Sc2FePt, (110) film, about 11 Å thick by HSE06 (remark: doubtful: the result may owe much to the strain of another method's geometry) => DOS within ~0.2 eV of E<sub>F</sub> 0.381 states/eV per atom